DFT results

| Crystal | Space group | Case | Functional | Remark | Result |
|---|---|---|---|---|---|
| SrCoCuZn | R3m | - | HSE06 | - | net magnetization 0.45 μB/atom |
| Pb3GeO | Pm-3m, No. 221 | using the Pb3SiO cell parameters | LDA | - | theoretical VBM–CBM gap 0.00 eV |
| GaB5N3P3 | Cm, No. 8 | - | PBEsol | - | DOS within ~0.4 eV of EF 0.142 states/eV per atom |
| Fe3Pt | P2/m, No. 10 | - | r2SCAN | doubtful: it includes the strain energy of another functional's geometry | formation energy per atom -0.13 eV atom⁻¹ |
| HgCd3Zn4Te8 | R3m, No. 160 | sheared by +3.6% between the [0001] and [1-100] axes | r2SCAN | - | theoretical smallest valence-to-conduction band gap at the same k-point 0.897 eV |
| MgLuCu2 | Amm2 | - | HSE06 | - | theoretical VBM–CBM gap 0.00 eV |
| Ga2NSb | P3m1 | +4.5% shear strain between [1-100] and [0001] | PBEsol | - | nearest-neighbor distance averaged over all atoms 2.154 Å; shortest center-to-vertex distance in the N coordination polyhedron 1.950 Å; longest N–neighbour distance in the first coordination sphere 2.101 Å |
| Pb2W2S3Se5 | P3m1, No. 156 | - | r²SCAN+rVV10 | - | formation energy per atom -0.15 eV atom⁻¹ |